CrB-type ZrNi, r2SCAN structure, axes a < c < b
functional: LAK
remark: the lattice has imaginary phonons at 295 K in one or more functionals
ρ₀λ product along a (constant mean free path approximation): 12.0 ×10⁻¹⁶ Ω m²
resistivity–mean free path product for transport along b, constant-λ approximation: 18.6 ×10⁻¹⁶ Ω m²
(ρ₀λ)_c, constant mean free path: 20.2 ×10⁻¹⁶ Ω m²
ρλ (constant λ, from direction-averaged σ): 16.1 ×10⁻¹⁶ Ω m²